At the RPBE//rev-vdW-DF2 level, SiHCl₃* → SiHCl₂* + Cl* on Ru/Si-terminated RuSi(110) (CsCl-type) with 14.4 Si per nm² already adsorbed (0.97 nm² cell) (remark: the surface itself rearranges; the reactant is unbound in this method, so this means little) shows a forward activation barrier from the adsorbed reactant of 0.98 eV.
According to optB88-vdW//rev-vdW-DF2, SiH₃CH₃* dissociation to SiH₂CH₃* + H* on the (110) face of Si-terminated Mo₃Si carrying 7.4 CH₃ per nm² (1.35 nm² cell) (remark: the same calculation in rev-vdW-DF2 missed its lab check on clean surfaces' barriers; the layer rearranges into a higher form than its reference, and a lower one may exist; the layer has a lower arrangement that the search missed) has a forward activation barrier from the adsorbed reactant of 0.25 eV.
According to optB88-vdW//rev-vdW-DF2, the reaction dmap* → CH3N(CH3)CH2C(CH3)O* + H* on Al/Cu-terminated θ-CuAl2(101) (dmap: 1-dimethylamino-2-propoxide) (remark: the same calculation in rev-vdW-DF2 missed its lab check; the barrier may be too low, as DFT didn't follow the whole path) has a forward activation barrier from the adsorbed reactant of 1.72 eV.
At the r2SCAN+rVV10//rev-vdW-DF2 level, the reaction Ru(C2H5)Cp(CO)2* → Ru(CH3CH)Cp(CO)2* + H* on Ru(10-15) precovered with 11.8 H per nm² (1.69 nm² cell) (remark: the same calculation in rev-vdW-DF2 missed its lab check on clean surfaces' barriers; the top lies below the separated reactants or products) shows a forward activation barrier from the adsorbed reactant of -0.04 eV and an apparent activation barrier, referenced to the gas-phase reactant of -2.63 eV.
At the rev-vdW-DF2 level, the surface reaction CH₃C(CH)O_ads → CH₃CCH_ads + O_ads on single-crystal Ir(100) (remark: this method missed its lab check) shows a forward activation barrier from the adsorbed reactant of 0.93 eV.
At the optB88-vdW//rev-vdW-DF2 level, the reaction Al(dmap)(CH3)* → Al(dmap)* + CH3* on Al/Ni-terminated NiAl(110) precovered with 3.2 Al(CH3) per nm² (0.94 nm² cell, dmap: 1-dimethylamino-2-propoxide) (remark: the same calculation in rev-vdW-DF2 missed its lab check on clean surfaces' barriers) shows a forward activation barrier from the adsorbed reactant of 1.13 eV, an Ea of the reverse step, with the products adsorbed apart as the reference of 0.41 eV and an ETS(covered) − ETS(clean), both relative to the gas phase of -0.04 eV.
At the RPBE//rev-vdW-DF2 level, Al(C₂H₅)₃* → Al(C₂H₅)₂* + C₂H₅* on Cl-precovered (4.4 nm⁻²) Al/Co-terminated CoAl(110) (0.91 nm² cell) (remark: the layer rearranges into a higher form than its reference, and a lower one may exist; an adsorbed state may be short-lived; it may split as it lands; the saddle has no imaginary mode on a rigid slab; the reactant is unbound in this method, so this means little) shows a forward activation barrier from the adsorbed reactant of 0.24 eV.
At the RPBE//rev-vdW-DF2 level, the reaction MoH2(EtCp)2* → MoH(EtCp)2* + H* on Mo(110) precovered with 9.1 NH per nm² (1.75 nm² cell) (remark: the layer rearranges into a higher form than its reference, and a lower one may exist; an adsorbate's ring lies on the surface, and has nearly left its metal; the layer has a lower arrangement that the search missed; the barrier may be far too high, as the path may not begin at the reactant's lowest pose; the reactant is unbound in this method, so this means little) shows a forward activation barrier from the adsorbed reactant of 0.17 eV.
According to optB88-vdW//rev-vdW-DF2, NbBr₅* dissociation to NbBr₄* + Br* on the (10-12) face of Si-terminated NbSi₂ carrying 6.5 CH₃ per nm² (1.53 nm² cell) (remark: the same calculation in rev-vdW-DF2 missed its lab check on clean surfaces' barriers; the surface itself rearranges; includes a transfer of charge that depends on the cell, and is probably overstated; it may split as it lands; the barrier may be far too high, as the path may not begin at the reactant's lowest pose; the layer rearranges into a higher form than its reference, and a lower one may exist; may include a further rebuilding of the surface; only an estimate, as no saddle converged) has a forward activation barrier from the adsorbed reactant of 1.17 eV.
According to r2SCAN+rVV10//rev-vdW-DF2, the reaction Ru(CH3C(O)CC(CH3)O)(acac)* → Ru(acac)* + CH3C(O)CC(CH3)O* on Al-terminated RuAl(100) (acac: acetylacetonate) (remark: the same calculation in rev-vdW-DF2 missed its lab check) has a forward activation barrier from the adsorbed reactant of 1.37 eV.
According to optB88-vdW//rev-vdW-DF2, splitting of chemisorbed PF₂ into adsorbed PF and a fluorine adatom on Si-terminated Mo₅Si₃(110) (remark: the same calculation in rev-vdW-DF2 missed its lab check) has a forward activation barrier from the adsorbed reactant of 0.82 eV.
According to optB88-vdW//rev-vdW-DF2, the elementary step Al(CH₃)₃* ⟶ Al(CH₃)₂* + CH₃* on Al₃Ti(110) (Al termination) precovered with 3.6 CH₃CH(CH₃)O/nm² (1.4 nm² cell) (remark: the same calculation in rev-vdW-DF2 missed its lab check on clean surfaces' barriers; an adsorbed state may be short-lived; the saddle has no imaginary mode on a rigid slab; the layer rearranges into a higher form than its reference, and a lower one may exist) has a forward activation barrier from the adsorbed reactant of 0.63 eV.
At the RPBE//rev-vdW-DF2 level, TiCl₃* dissociation to TiCl₂* + Cl* on the Ti₅Si₃(0001) surface exposing both Si and Ti (remark: the program warned about an electronic state) shows a forward activation barrier from the adsorbed reactant of 0.43 eV.
At the optB88-vdW//rev-vdW-DF2 level, Mo(NH₃)P* → MoP* + NH₃* on the Mo/N-terminated β-Mo₂N(001) surface (remark: the same calculation in rev-vdW-DF2 missed its lab check) shows a forward activation barrier from the adsorbed reactant of 0.84 eV.
At the rev-vdW-DF2 level, the reaction Rh(C2H4)2(acac)* → Rh(C2H4)2* + acac* on Rh(211) precovered with 4.5 Si per nm² (1.78 nm² cell, acac: acetylacetonate) (remark: this method missed its lab check on clean surfaces' barriers) shows a forward activation barrier from the adsorbed reactant of 0.51 eV and an apparent activation barrier, referenced to the gas-phase reactant of -2.42 eV.
According to rev-vdW-DF2, the elementary step AlI* → Al* + I* on the mixed Al/Rh-terminated RhAl(110) surface bearing 7.9 pre-adsorbed P per nm² (1.01 nm² cell) (remark: this method missed its lab check on clean surfaces' barriers; the surface itself rearranges; the layer rearranges into a lower form than its reference; the layer has a lower arrangement that the search missed; counts from the reactant's rearranged layer; the search may have missed a lower arrangement of the layer) has a forward activation barrier from the adsorbed reactant of 1.40 eV.